Computed values

P-for-Si substitution at the Σ5 (310)[001] STGB of fluorite CoSi₂, Si-site substitution at the site of greatest compression, GB area per solute 0.89 nm² | r2SCAN (remark: not checked against measurements) | segregation energy from a substitutional site in bulk CoSi2 (negative if bound): -0.12 eV